Computed values

At the DFT-r2SCAN level, a neutral In vacancy (V_In) in InCa3N3 (P63/m) (periodic cell with 28 atoms) shows a net spin moment of the cell of 3 μB. According to DFT-PBEsol, Sb substituting for Te (next to 1 Ag and 2 In) in AgIn4AlTe8 (P-42m) (1 in 16) (remark: doubtful) has a net spin moment of the cell of 0.199 μB and a largest spin moment on one atom of 0.048 μB. At the r2SCAN+rVV10 level, a neutral Rb vacancy (6-fold site) in Rb4PbBr6 (R-3c) (44-atom cell) shows a net spin moment of the cell of 1 μB and a largest spin moment on one atom of 0.072 μB. According to LAK, neutral interstitial O (O_i) in WLiFrO4 (I-4) (periodic cell with 28 atoms) has a net spin moment of the cell of 2 μB and a largest spin moment on one atom of 1.506 μB. According to DFT-r2SCAN, Ge on the P site (Ge_P) (8-fold site) in Cd2Sr3P4 (C2/m) (substitution level 1/16) (remark: doubtful: the moment doesn't fit the electron count, so bands are partly filled on this k-mesh) has a net spin moment of the cell of 0.555 μB and a largest spin moment on one atom of 0.092 μB. According to DFT-HSE06, Fe on the Pd site (Fe_Pd) (site 2 of 3) in PdSe (P42/m) (substitution level 1/16) has a net spin moment of the cell of 2.007 μB and a largest spin moment on one atom of 2.183 μB. At the r2SCAN+D4 level, neutral antisite Al on the As sublattice (Al_As) (site 1 of 8) in ordered Ga0.25Al0.75As (Cm) (periodic cell with 32 atoms) (remark: doubtful) shows a net spin moment of the cell of 0.222 μB and a largest spin moment on one atom of 0.032 μB. At the PBEsol+SOC level, Sb on the Cd site (Sb_Cd) (site 1 of 2) in ordered Mg0.25Cd0.75Se0.5Te0.5 (Cmm2) (substitution level 1/12) (remark: doubtful: the moment doesn't fit the electron count, so bands are partly filled on this k-mesh) shows a net spin moment of the cell of 0.837 μB, a largest spin moment on one atom of 0.191 μB and a largest orbital moment on one atom, in size of 0.025 μB. At the DFT-r2SCAN level, In on the Zn site (In_Zn) in Ti2ZnMnO6 (R3) (substitution level 1/4) (remark: doubtful: the run may have ended in a false, metastable or unconverged electronic or spin state) shows a net spin moment of the cell of 21 μB. At the DFT-PBEsol level, Fe substituting for Zn (site 1 of 2) in MgCd3Zn2O6 (Pm) (1 in 4) (remark: doubtful: the moment doesn't fit the electron count, so bands are partly filled on this k-mesh) shows a net spin moment of the cell of 4.81 μB and a largest spin moment on one atom of 3.572 μB. At the SCAN+rVV10 level, a neutral Hf vacancy (V_Hf) in AlFeCrHf (F-43m) (periodic cell with 32 atoms) (remark: doubtful) shows a net spin moment of the cell of 22 μB and a largest spin moment on one atom of 3.544 μB. According to AM05, Sb on the Si site (Sb_Si) in orthorhombic Ba2SiO4 (Pnma) (substitution level 1/4) has a net spin moment of the cell of 1 μB and a largest spin moment on one atom of 0.298 μB.